Simulation summary

* škáchaite (C2CaCoO6), P incorporated on the O sublattice (P_{O}), 1/24 substitution: PBEsol (remark: doubtful) theoretical largest spacing between adjacent energy levels near the Fermi level 0.369 eV
* GeHfTi (P31m, trigonal), Zr incorporated on the Hf sublattice (Zr_{Hf}), 1/9 substitution: r2SCAN energy of substitution -0.22 eV